First-principles data

At the r2SCAN ΔSCF on r2SCAN+rVV10 geometries level, an O atom (bonded to C, and to Ti of the surface) of intact adsorbed EtCOOH on hydroxylated anatase TiO<sub>2</sub>(001) slab with 4.7 terminally bound OH per nm² of surface (at a coverage of 0.78/nm²) (remark: the real surface's full reconstruction is left out) shows an O 1s BE (vs. E<sub>vac</sub> of the adsorbate-free surface, one-point calibration to experiment) of 537.75 eV, an O 1s binding energy shift relative to the substrate peak of 2.10 eV, an initial-state contribution to the O 1s core-level shift relative to the substrate peak of 0.52 eV and a relaxation contribution to the O 1s chemical shift with respect to the substrate peak of 1.58 eV.